{"formula": "bare TiN(100) surface versus an amorphous SiO2 surface with 4.1 OH per nm²", "case": "initial uptake of tricarbonyl(1,3-cyclohexadiene)ruthenium after the inhibitor bis(dimethylamino)dimethylsilane (100 Pa; a layer with a one-molecule gap in each cell wherever it stays), precursor at 10 Pa", "xc": "transition-state theory on r2SCAN+rVV10 (no better than guessing on published processes)", "remark": "this method missed its lab check on sticking probabilities; first steps on ideal surfaces, not a film's selectivity; one patch of a glass that a learned potential made; the limits are for a further step that takes 1 s or no time; the slab has a lower form; this approach missed its lab check on selectivity; uptake on SiO2 may be too high; uptake on TiN(100) is rough", "log₁₀ of uptake rate on TiN(100) over SiO2 (lower limit, 150 °C)": 12.3, "log₁₀ of uptake rate on TiN(100) over SiO2 (lower limit, 250 °C)": 10.2, "log₁₀ of uptake rate on TiN(100) over SiO2 (lower limit, 350 °C)": 8.7, "upper limit of the base-10 logarithm of the uptake rate on TiN(100) relative to SiO2 at 150 °C": 15.1, "upper limit of the base-10 logarithm of the uptake rate on TiN(100) relative to SiO2 at 250 °C": 12.0, "upper limit of the base-10 logarithm of the uptake rate on TiN(100) relative to SiO2 at 350 °C": 12.1}